Calculated properties

When an O atom (bonded to H and C, and to Hf of the surface; donating an H bond to O) of intact adsorbed hexafluoroacetylacetone (enol) on bare monoclinic HfO2(001) (coverage 0.95 per nm²) is calculated with PBEsol ΔSCF on r2SCAN+rVV10 geometries (remark: its lab check passed, but had no case like this; the surface is metastable, as it has a lower form; at best metastable, as a reacted form is lower; a bond of the surface opens), the O 1s core ionization energy (relative to the vacuum level of the surface with no adsorbate, calibrated using one experimental peak) is 538.45 eV and the O 1s chemical shift referenced to the substrate's own O 1s line is 2.26 eV.